First-principles data

formula & symmetry & case & theory & result \\
\hline
ZnYAgCa & P4mm & - & r²SCAN & ⟨v$_F$⟩ 4.272 10⁵ m/s; directionally averaged bare plasma frequency 3.852 eV; unscreened plasma energy in the basal plane 4.110 eV; Drude ħω_p (c-axis component) 3.275 eV; direction-averaged ρλ 16.30 10⁻¹⁶ Ω m²; basal-plane ρλ 14.70 10⁻¹⁶ Ω m² \\
Nb2Al3 & P4/m & - & HSE06 & computed bandgap energy 0.00 eV \\
Na$_3$H$_2$At & I4/mmm & (001) in-plane biaxial strain of +1% & PBEsol & mean atomic volume 21.0 A^3/atom \\
Mg2NF & I41/amd & - & PBEsol & lowest Γ-point phonon frequency excluding acoustic modes (imaginary reported as negative) 110.9 cm-1; lattice thermal conductivity at room temperature, averaged over x, y and z 15.13 W m-1 K-1; lattice thermal conductivity perpendicular to the c axis at room temperature 16.95 W m-1 K-1; isotropic average of the lattice thermal conductivity tensor at room temperature in the absence of isotopic disorder 15.43 W m-1 K-1 \\